Relaxed structures from a DFT study of the reaction CH3CH2I* → C2H5* + I* on Mo(110) precovered with 10.7 F per nm²

They can include metastable forms and reference structures, such as a clean host or a free molecule. Learned potentials proposed many of the starting structures, and made any amorphous part.

A slab (F12Mo64), relaxed in rev-vdW-DF2 with the first 32 atoms held:
76
Lattice="10.9074 0 0 -3.6358 10.2836 0 0 0 25" pbc="T T F"
Mo 0 0 6
Mo 2.727 0 6
Mo 5.454 0 6
Mo 8.181 0 6
Mo -0.909 2.571 6
Mo 1.818 2.571 6
Mo 4.545 2.571 6
Mo 7.272 2.571 6
Mo -1.818 5.142 6
Mo 0.909 5.142 6
Mo 3.636 5.142 6
Mo 6.363 5.142 6
Mo -2.727 7.713 6
Mo 0 7.713 6
Mo 2.727 7.713 6
Mo 5.454 7.713 6
Mo 0.909 1.285 8.226
Mo 3.636 1.285 8.226
Mo 6.363 1.285 8.226
Mo 9.089 1.285 8.226
Mo 0 3.856 8.226
Mo 2.727 3.856 8.226
Mo 5.454 3.856 8.226
Mo 8.181 3.856 8.226
Mo -0.909 6.427 8.226
Mo 1.818 6.427 8.226
Mo 4.545 6.427 8.226
Mo 7.272 6.427 8.226
Mo -1.818 8.998 8.226
Mo 0.909 8.998 8.226
Mo 3.636 8.998 8.226
Mo 6.363 8.998 8.226
Mo 2.71 0.002 10.419
Mo 1.808 2.567 10.431
Mo 0.89 5.143 10.445
Mo 6.37 5.13 10.403
Mo -0.018 7.712 10.438
Mo 4.557 10.273 10.418
Mo -0.874 2.55 10.543
Mo 4.538 2.567 10.468
Mo 7.293 2.557 10.457
Mo -1.787 5.119 10.493
Mo 3.635 5.127 10.48
Mo -2.711 7.713 10.503
Mo 2.743 7.7 10.489
Mo 5.454 7.678 10.455
Mo 1.83 10.273 10.462
Mo -3.626 10.269 10.568
Mo 6.509 1.123 12.599
Mo 3.633 1.383 12.596
Mo 5.583 3.831 12.609
Mo 2.708 3.943 12.6
Mo 8.064 3.903 12.605
Mo 7.307 6.37 12.611
Mo 1.817 6.489 12.563
Mo 3.712 8.907 12.645
Mo 6.264 9.034 12.643
Mo 0.844 9.096 12.566
Mo 8.958 1.228 12.709
Mo 1.124 1.319 12.749
Mo 4.73 6.322 12.678
Mo -0.83 6.389 12.743
Mo 0.15 3.872 12.764
Mo -1.644 8.993 12.762
F 4.03 3.065 14.042
F 2.021 8.147 14.028
F 4.922 0.538 14.065
F 9.134 2.894 14.078
F 3.025 5.555 14.051
F 7.37 7.91 14.061
F 9.836 0.156 14.248
F 4.599 7.78 14.233
F 0.74 2.574 14.344
F -1.017 7.703 14.337
F -2.059 10.27 14.333
F -0.294 5.145 14.351
